Calculated properties

1. the (20-21) twin boundary in WC-type MoP: DFT (r2SCAN) (remark: not checked against measurements) separation work 2.87 J/m2
2. Σ61 (954)[-111] symmetric tilt grain boundary in bcc Ta: DFT (r2SCAN) (remark: not checked against measurements; may depend on the cell's size) separation work 4.93 J/m2
3. Σ43 (761)[-111] symmetric tilt grain boundary in bcc W: DFT (r2SCAN) (remark: not checked against measurements) separation work 5.21 J/m2
4. Σ89 (850)[001] symmetric tilt grain boundary in fcc Ir: DFT (r2SCAN) (remark: not checked against measurements) separation work 4.59 J/m2
5. Σ67 (337)[1-10] symmetric tilt grain boundary in fluorite CoSi2: DFT (r2SCAN) (remark: not checked against measurements; may include another fault beside the boundary; a lower structure may exist; may depend on the cell's size) separation work 3.20 J/m2
6. (213̄4) twin boundary in rhenium with the hexagonal close-packed structure: RPBE (remark: not checked against measurements) separation work 5.08 J/m2
7. Σ19 [11̄0] symmetric tilt boundary on (331) planes in face-centered cubic Rh: DFT (r2SCAN) (remark: not checked against measurements) separation work 3.84 J/m2
8. (4̄01) interface between twin-related β-Ga₂O₃ domains: DFT-PBEsol (remark: not checked against measurements) separation work 0.96 J/m2
9. Σ85 (760)[001] symmetric tilt grain boundary in fcc Al: DFT (r2SCAN) (remark: not checked against measurements; may depend on the cell's size) separation work 1.92 J/m2
10. diamond-cubic Si Σ3 (441)/(225)[11̄0] ATGB: hybrid DFT (HSE06) (remark: not checked against measurements) separation work 2.98 J/m2
11. (336̄5) symmetric tilt boundary about the [11̄00] axis in hexagonal close-packed Ru: DFT-PBEsol (remark: not checked against measurements; the work of separation may be too high; may not be converged) separation work 5.50 J/m2
12. the C54 TiSi2(001) / 3.4 Cl atoms per nm² / C54 TiSi2(001) junction, listed from the bottom up, close-packed rows parallel, with a the shortest axis and c the longest: DFT-PBEsol (remark: the same calculation in r2SCAN missed its lab check; an idealized interface; the parted faces rebuild) W_sep at the weakest cut 2.43 J/m2
13. the Σ7 (111) twist grain boundary in rock-salt TiN: DFT (r2SCAN) (remark: not checked against measurements) separation work 4.43 J/m2
14. Σ3 (221̄)/(001)[11̄0] ATGB of CsCl-type NiAl: DFT-PBEsol (remark: not checked against measurements) separation work 3.98 J/m2
15. Au (fcc) Σ=3 asymmetric tilt boundary, GB planes (551̄)/(117), rotation axis [11̄0]: RPBE (remark: not checked against measurements) separation work 1.06 J/m2
16. the hcp Ru(0001) / 7.3 F atoms per nm² / CsCl-type NiAl(110) junction, listed from the bottom up, matched at 13:7 surface cells, strained by up to 1.1%, close-packed rows parallel: DFT (r2SCAN) (remark: this method missed its lab check; an idealized interface; the parted faces rebuild; it has moments that may be an artifact; a lower structure may exist) W_sep at the weakest cut 2.21 J/m2